Calculated properties

With rev-vdW-DF2, we obtain for the surface step SiH3OC(CH3)(CHC(CH3)(O))* → SiH2OC(CH3)(CHC(CH3)(O))* + H* on the Mo(321) surface (remark: this method missed its lab check; a lower, chelated state may have been missed; it probably has a faster way to split) an intrinsic activation energy of the surface step, from the adsorbed reactant of 0.19 eV.

Calculations on the reaction cyclo[C(C(C)(CH3))CHCHC(CO)CHCH]* → cyclo[C(C(C)(CH2))CHCHC(CO)CHCH]* + H* on Ru(10-11) with RPBE//rev-vdW-DF2 yield an intrinsic activation energy of the surface step, from the adsorbed reactant of 0.94 eV.

With RPBE//rev-vdW-DF2, we obtain for the reaction Ir(acac)(CO)2* → Ir(acac)(CO)* + CO* on Ir(211) (acac: acetylacetonate) (remark: the top lies below the separated reactants or products) an intrinsic activation energy of the surface step, from the adsorbed reactant of -0.01 eV and a transition-state energy relative to the gas-phase reactant of -1.99 eV.

Calculations on the formation of Mo(NH2)F5* and HF* from Mo(NH2)(HF)F5* on the Mo/N-terminated (001) facet of β-phase Mo2N with rev-vdW-DF2 (remark: this method missed its lab check) yield an intrinsic activation energy of the surface step, from the adsorbed reactant of 0.10 eV.

With optB88-vdW//rev-vdW-DF2, we obtain for the reaction Si2* → 2 Si* on Al-terminated γ-TiAl(110) (remark: the same calculation in rev-vdW-DF2 missed its lab check; the saddle has no imaginary mode on a rigid slab) an intrinsic activation energy of the surface step, from the adsorbed reactant of 0.52 eV.

Calculations on the reaction SiCl3OCH(CH3)2* → CH3CH(CH3)O* + SiCl3* on Si-terminated C49-TiSi2(021) (axes a < c < b) with optB88-vdW//rev-vdW-DF2 (remark: the same calculation in rev-vdW-DF2 missed its lab check; a lower path, on which other bonds change too, may exist) yield an intrinsic activation energy of the surface step, from the adsorbed reactant of 1.41 eV and a transition-state energy relative to the gas-phase reactant of 0.70 eV.

With RPBE//rev-vdW-DF2, we obtain for SiH2CH3(a) → SiHCH3(a) + H(a) on the Si-terminated (112) face of the tetragonal polymorph of WSi2 (remark: the saddle has no imaginary mode on a rigid slab) an intrinsic activation energy of the surface step, from the adsorbed reactant of 0.46 eV.

With r²SCAN+rVV10//rev-vdW-DF2, we obtain for the decomposition of Al(CH3CH(CH2)CH3)2* to Al(CH3CH(CH2)CH3)* and CH3CH(CH2)CH3* on the Al/Ni-terminated (110) surface of NiAl (remark: the same calculation in rev-vdW-DF2 missed its lab check; the saddle has no imaginary mode on a rigid slab) an intrinsic activation energy of the surface step, from the adsorbed reactant of 0.39 eV.